DFT-PBEsol predicts that MnGa (space group P213, cubic) (under 5 GPa) has a mean atomic volume of 12.5 Å^3/atom.

DFT (LDA) predicts that NaAg2PoF (space group P4/mmm, tetragonal) has a mean atomic volume of 19.1 Å^3/atom.